Formula; Space group; System; Functional; Remark; Substitution energy [eV]
Na2PdH4; I4/mmm; Ag_Pd center, 1 of 4 replaced; WC; doubtful: it includes the strain energy of another functional's geometry; 2.28
YScAgCu; P4mm; Cd substituting for Cu, 1 in 8; r2SCAN+SOC; doubtful: it includes the strain energy of another functional's geometry; 0.01
IrRhZnAl; F-43m; Ni substituting for Rh, 1 in 8; r2SCAN; doubtful; 0.63
Pt2PdGe; Fmmm; Ag_Pt center (13-fold site), 1 of 16 replaced; r2SCAN+rVV10; doubtful: it includes the strain energy of another functional's geometry; 0.63
TiCu2Al; Fm-3m; Ag_Al center, 1 of 8 replaced; r2SCAN+SOC; doubtful: it includes the strain energy of another functional's geometry; 1.12
Zr3NbTe8; R-3m; Al_Nb center, 1 of 4 replaced; HSE06+D3(BJ); -; 0.84
RhGaSe3; -; Zn_Ga center in a sheet, 1 of 4 replaced; PBEsol; -; 0.76
TiMnCoSn; F-43m; Mo_Mn center, 1 of 8 replaced; r2SCAN; -; 0.79
SnGeSi10; P3m1; As_Si center (site 9 of 10), 1 of 40 replaced; rev-vdW-DF2; doubtful: it includes the strain energy of another functional's geometry; 0.62
monoclinic In2Ge2O7; -; Cr_Ge center, 1 of 8 replaced; vdW-DF-cx; doubtful: it includes the strain energy of another functional's geometry; -0.96
Cu3SbS4; Pmn21; Ga_Cu center (site 2 of 2), 1 of 12 replaced; PET-MAD-S 1.6 (machine-learned potential); -; -0.53
Heusler MnCo2Si; Fm-3m; Ta substituting for Co, 1 in 16; MACE-MPA-0 (machine-learned potential); -; 1.19
SrWO4; C2/c; Ga_W center, 1 of 4 replaced; r2SCAN+rVV10; -; 9.12
TiMoC; R3m; Cr_Mo center (site 2 of 2), 1 of 8 replaced; PBEsol; -; 0.36
ordered Hf0.5Ti3.5CN; Pmm2; Si_C center (site 2 of 2), 1 of 8 replaced; PBEsol; -; 2.66
La6SbBi5; C2/m; As_Bi center (site 1 of 3), 1 of 15 replaced; LDA; doubtful: it includes the strain energy of another functional's geometry; -0.64
Sn3Pt2S8Se2; P3m1; P_S center (site 5 of 8), 1 of 24 replaced; rVV10; -; 0.72
pyrite PtN2; -; Cr_Pt center, 1 of 8 replaced; r2SCAN; -; -1.26
LaYOs4; F-43m; Zr_Y center, 1 of 4 replaced; r2SCAN; -; 0.13
In2GaP2As; P-3m1; Sn_As center, 1 of 4 replaced; r2SCAN+rVV10; doubtful; 0.54
stannite-type Cu2ZnGeS4; -; W_Cu center, 1 of 8 replaced; PET-OMat-S (machine-learned potential); -; 3.14
WZnAl2; I-4m2; Ta_W center, 1 of 9 replaced; r2SCAN; -; -0.26
Ba3Ga2Al3; P63/mmc; Li substituting for Ga, 1 in 8; PBEsol; -; 1.24
La5CoSn; P4/mmm; Rh_Co center, 1 of 4 replaced; r2SCAN; -; -1.71
Ti2IrGe2; C2/m; Zn_Ge center (4-fold site), 1 of 12 replaced; HSE06; -; 0.59
NaAuO2; P21/m; Li_Na center, 1 of 8 replaced; revTPSS; doubtful: it includes the strain energy of another functional's geometry; 0.10
stannite-type Cu2CdGeTe4; -; Mo_Cd center, 1 of 5 replaced; PBEsol; doubtful; 2.43
Sc5Ni2Sn; Fmmm; Pd substituting for Ni, 1 in 8; PBEsol; -; -0.74
Cs4HClBr2; P2/m; I_Br center (site 2 of 2), 1 of 8 replaced; HSE06; -; 0.46
NiGe; P4/nmm; Cu_Ni center, 1 of 16 replaced; rVV10; doubtful: it includes the strain energy of another functional's geometry; 0.90
WFeCo2; P4/mmm; Au_Fe center, 1 of 8 replaced; HSE06; -; 0.95
HfTiCu3; P4/nmm; Zr_Hf center, 1 of 8 replaced; r2SCAN; -; 0.05